Compound  Symmetry  Method  Result
tetragonal Sn₂BeMgAs₄  I4̄, #82  hybrid DFT (HSE06)  min[E_CB2(k) − E_CB1(k)] for k near the CBM (HSE06, up to 5 eV) 0.39 eV
rhombohedral AlCdSbS  R3m, #160  hybrid DFT (HSE06)  min[E_CB2(k) − E_CB1(k)] for k near the CBM (HSE06, up to 5 eV) 1.77 eV
AgZnGaS3  Cm  hybrid DFT (HSE06)  min[E_CB2(k) − E_CB1(k)] for k near the CBM (HSE06, up to 5 eV) 1.67 eV
monoclinic VAg₃O₄  -  hybrid DFT (HSE06)  min[E_CB2(k) − E_CB1(k)] for k near the CBM (HSE06, up to 5 eV) 0.87 eV; HSE06 max(⟨me*⟩, ⟨mh*⟩) 1.54 m₀